Formula & Space group & System & Functional & Remark & Result \\
\hline
NiAs-type manganese monoselenide & - & - & DFT (LDA) & - & largest spin moment on one atom 4.151 μB \\
AuCuO4F2 & C2 & - & PBE+D3(BJ) & - & mean spacing of the layers 3.729 Å \\
KCrS$_2$ (potassium chromium disulfide) & No. 166 & (11$\bar{2}$0) surface, 7.2 Å film & DFT (r2SCAN) & - & ionization energy 3.76 eV \\
CrFeCoZn & No. 216 & (110) surface, 8.2 Å film & DFT-PBEsol & doubtful & theoretical band gap 0.00 eV \\
Ge$_2$SbGaTe$_5$ & No. 156 & neutral Te-site vacancy (next to 6 Ge), 36-atom cell, from the pure elements & PET-OMat-S (machine-learned potential) & doubtful: it includes the strain energy of another functional's geometry & formation energy 1.28 eV \\
Al$_2$TaNbN$_4$O$_2$ & No. 1 & neutral Al-site vacancy (site 1 of 2), 30-atom cell & DFT-PBEsol & - & theoretical widest gap near the Fermi level 2.441 eV; theoretical gap between filled and empty levels 0.000 eV \\
cotunnite (plumbous chloride) & - & (100) surface, 11.3 Å film & DFT-PBEsol & - & mean distance to the nearest neighbour 2.781 Å; distance between the film's outermost nuclei 10.38 Å; shortest distance between two atoms 2.622 Å \\
CoNiAl$_2$ & - & (110)-oriented slab, about 8 Å thick, with In for the outermost Al & DFT-PBEsol & - & mean distance to the nearest neighbour 2.434 Å; height between the outermost atoms 7.020 Å; distance from a replaced site to the nearest atom of the rest of the film 2.535 Å \\